DFT results

GGA-PBEsol predicts that ordered Cd0.2Hg0.2Zn0.6Te (space group Cm) (+1% uniaxial strain along [001]) has a mean atomic volume of 30.4 Å^3/atom.
PET-OMAD-S (machine-learned potential) predicts that Ga4NPAs2 (space group I-4) (-1% biaxial strain in the (001) plane) has a mean atomic volume of 18.4 Å^3/atom.